crystal	system	method	Eckart tunneling correction factor for the highest transition state at 100 °C	Eckart tunneling correction factor for the highest transition state at 200 °C	Eckart tunneling correction factor for the highest transition state at 300 °C	Eckart tunneling correction factor for the highest transition state at 400 °C
the gas-phase ligand exchange WH2(O)Cl2 + SiH4 → WH3(O)Cl + SiH3Cl	-	ωB97M-V//ωB97X-D3(BJ) (ωB97X-V for some structures)	1.1	1	1	1
gas-phase abstraction Mo((CH3)3CN)2Cl2 + SiCl3 → Mo((CH3)3CN)2Cl + SiCl4	-	ωB97M-V//ωB97X-D3(BJ)	1	1	1	1
reaction WOCl4 + CH3C(O)OH → WO(CH3C(O)O)Cl3 + HCl in the gas phase	-	ωB97M-V//ωB97X-D3(BJ)	1	1	1	1
the gas-phase reaction MoCl5 + SiH3OH → Mo(OSiH3)Cl4 + HCl	second reactant: a molecular model of a lone silanol, in its smallest model; surface modeled: silica	ωB97M-V//ωB97X-D3(BJ)	1.6	1.4	1.3	1.2